According to RPBE//r²SCAN+rVV10, the etch step *ZnF + HF(g) → *ZnF-F + H (on 1 O), where F is shared with Zn and Zn (HF splitting its H-F bond) on wurtzite ZnO(0001), fluorinated, bridging F at 5.6 nm⁻² (before the step the site Zn has bonds of 1.93, 1.93 and 1.94 (to O) and 2.07 Å (to F), 1.08 nm² slab cell) (remark: not checked against measurements; other bonds change too; the polar slab has an unscreened field) has an energy of the same dissociation (from the separated reactants to its lowest product found, which may be bonded otherwise than in the equation) of -0.34 eV.
According to HSE06-D3(BJ)//r²SCAN+rVV10, the etch step CF4(g) → CF3 (on 1 Ge) + F (on 1 Ge) (CF4 breaking its C-F bond) on adsorbate-free Ge(100)-p(2×2), buckled dimers (1.28 nm² slab cell) (remark: not checked against measurements) has an energy of the same dissociation (from the separated reactants to its lowest product found, which may be bonded otherwise than in the equation) of -1.45 eV.